First-principles data

Calculations on Cu$_{8}$Al (I4/mmm, No. 139) with TM yield a N(E) within ~0.2 eV of E$_{F}$ of 0.330 states/eV per atom.